| formula | system | theory | remark | A_iso(¹⁷⁷Hf) [MHz] | ¹⁷⁷Hf anisotropic hyperfine parameter b (A∥ = a + 2b) [MHz] |
|---|---|---|---|---|---|
| monoclinic HfO2 | carbon-niobium pair (C_{O}–Nb_{Hf}), charge 0, spin 1/2, on the O site with 4 Hf at a mean 2.20 Å, about C1 symmetry, nucleus: Hf with 6 O at 2.03 to 2.28 Å and 1 C at 2.26 Å, 2.26 Å from the atom with the most spin | HSE06 | hardly checked against measurements for such a metal; this charge is never the stable one; the isotropic part lacks core polarization | 29.5 | 4.45 |